With HSE06 + spin-orbit coupling, we obtain for the In0.4375Al0.5Ga0.0625As/GaAs0.625Sb0.375 interface, pseudomorphic on GaAs(110) a conduction band offset of GaAs0.625Sb0.375 with respect to In0.4375Al0.5Ga0.0625As of 0.029 eV.
With HSE06 + spin-orbit coupling, we obtain for the AlAs0.6875P0.3125/In0.4375Al0.5625P interface, pseudomorphic on GaAs(110) a conduction band offset of In0.4375Al0.5625P with respect to AlAs0.6875P0.3125 of 0.138 eV.
With HSE06 + spin-orbit coupling, we obtain for the Ge/Si0.65625Ge0.21875Sn0.125 interface, pseudomorphic on Ge(001) (remark: the electron barrier from the first layer into the second missed its lab check) a conduction band offset of Si0.65625Ge0.21875Sn0.125 with respect to Ge of -0.243 eV.
Calculations on the In0.625Ga0.375As0.875Sb0.125/Al0.625Ga0.375As0.8125Sb0.1875 interface, pseudomorphic on InP(001) with HSE06 + spin-orbit coupling yield a conduction band offset of Al0.625Ga0.375As0.8125Sb0.1875 with respect to In0.625Ga0.375As0.875Sb0.125 of 0.906 eV and a theoretical bandgap of Al0.625Ga0.375As0.8125Sb0.1875 of 1.528 eV.
Calculations on GaAs/GaP0.8125Sb0.1875 on GaAs(001) with HSE06 + spin-orbit coupling (remark: the electron barrier from the first layer into the second and hole barrier from the first layer into the second missed their lab checks) yield a conduction band offset of GaP0.8125Sb0.1875 with respect to GaAs of 0.222 eV.